Simulation summary

compound & symmetry & functional & formation energy [eV per atom] \\
\hline
Ni3SnB & Pm-3m & DFT (r2SCAN) & -0.1 \\